Computed values

crystal & symmetry & functional & volume [Å³/atom] \\
\hline
PdCuSb2 & P-3m1 & HISS & 20.0 \\
Ti2MoNi & P4/mmm & SCAN+rVV10 & 14.4 \\
stannite Cu2HgSiTe4 & I-42m & PBEsol & 27.3 \\
triclinic GeB$_{2}$ZrS$_{3}$O$_{3}$ & P1, No. 1 & HSE06 & 17.7 \\